DFT results

The (100) facet of Sc₂SbSe [Pnma, orthorhombic] (16.9 Å thick) was studied in HISS, where its DOS near EF (about ±0.2 eV) equals 0.321 states/eV per atom.